First-principles data

With PBEsol, we obtain for Al₇Ag₂LaCa₂ (R3̄m) an E_f of -0.4 eV/atom.

With r2SCAN, we obtain for the (111) facet of ceria (CeO₂) (15.6 Å film) an electron affinity (EA) of 4.4 eV. In the lab, CeO2 (Fm-3m) shows an electron affinity of 4 eV (from conduction band minimum versus vacuum).

Calculations on a lutetium dopant on a lanthanum site (Lu_La) in Ta₂LaN₄ (Cmcm) (1 in 6) with r2SCAN+SOC (remark: doubtful: it includes the strain energy of another functional's geometry) yield a ΔE_sub of -0.3 eV.

Calculations on SnHf₄Se₉Te (Cm) with HSE06+D3 yield a mean interlayer d-spacing of 6.424 Å.

Calculations on PdCoRh₂Sc₄ (R3̄m) with HISS yield a calculated electronic band gap of 0.0 eV.

With MACE-MPA-0 (machine-learned potential), we obtain for LiNa₃S₄ (C222) a mean atomic volume of 27 A^3/atom.

With EAM (force field), we obtain for the (11-20) surface of Ag2Cu7 (R-3) (9.1 Å film) an E_surf of 1.2 J m⁻².

Calculations on a lead dopant on a molybdenum site (Pb_Mo) in Mo₂NbTi (P4/mmm) (1 in 16) with LDA yield a D(E) averaged from about 0.4 eV below to about 0.4 eV above EF of 1.064 states/eV per atom.

With PBEsol, we obtain for RhRu₄Sc₅(110) (P4/mmm) (6.7 Å film) a calculated electronic band gap of 0.0 eV.

Calculations on GdYSc2O6 (Pmn21) with PBEsol yield a calculated density of 5.893 g/cm^3, an average nearest-neighbor distance ⟨dNN⟩ of 2.110 Å, a length of lattice vector a of 7.884 Å, a cell length b of 5.700 Å, a lattice parameter c of 5.418 Å and a mean interatomic distance between gadolinium and its 8 nearest neighbouring atoms of 2.494 Å.

Calculations on a neutral vacancy on the indium sublattice (V_In) (site 1 of 6) in AlIn₆As₄Sb₃ (R3m) (42-atom cell, from the pure elements) with r2SCAN yield an E_form of 2.5 eV.

With HSE06, we obtain for the (001) surface of Mg4VO5 (I4/m) (8.5 Å film) (remark: not the ground state) an ionization potential of 2.8 eV.

With vdW-DF2, we obtain for the (001) surface of Y3Zn2Si4 (C2/m) (15.7 Å film) (remark: doubtful: it includes the strain energy of another functional's geometry) an E_surf of 0.8 J m⁻².

Calculations on Se substituting for P in Cs2PtP2 (C2/c) (1 in 12) with SOGGA11 yield a total spin moment per cell of 1 Bohr magnetons and a maximum local spin moment of 0.240 Bohr magnetons.

With PBEsol, we obtain for Hf₃Ba₂O₈ (C2/m) a calculated minimum direct band gap of 4.194 eV.

Calculations on a magnesium dopant on a molybdenum site (Mg_Mo) in Mo₂C (P3̄1m) (1 in 18) with LDA yield a D(E) averaged from about 0.4 eV below to about 0.4 eV above EF of 0.578 states/eV per atom.

With MACE-MPA-0 (machine-learned potential), we obtain for SrTeO₄(100) (Pbcn) (8.4 Å film) an E_surf of 0.9 J m⁻².

Calculations on a (100) slab of SnRuCa (about 9 Å thick (on the ordered crystal's own axes), with Y for the outermost Ca) with r2SCAN yield a D(E) averaged from about 0.2 eV below to about 0.2 eV above EF of 0.683 states/eV per atom.

With r2SCAN+rVV10, we obtain for CrInO₃(100) (Pnma) (8.0 Å film) (remark: not the ground state) an ionization potential of 5.3 eV.

With LDA, we obtain for Bi₄Ca₄RbKCs₂ (I4mm) a bulk modulus B of 20 GPa.

With MACE-MPA-0 (machine-learned potential), we obtain for a tellurium dopant on an antimony site (Te_Sb) (site 2 of 2) in a sheet of InSbSe (1 in 12) a ΔE_sub of -0.1 eV.

With PBEsol, we obtain for VBaKF₆ (P3m1) a maximum local spin moment of 1.585 Bohr magnetons.

With r2SCAN+D3(BJ)-ATM, we obtain for the (110) surface of MgZrRuRh (F-43m) (4.5 Å film) a work function φ of 4.2 eV.

With PBEsol, we obtain for a (110) slab of Pd₂Ba₃Ge₄ (about 8 Å thick (on the ordered crystal's own axes), with Pt for the outermost Pd) a D(E) averaged from about 0.2 eV below to about 0.2 eV above EF of 0.638 states/eV per atom.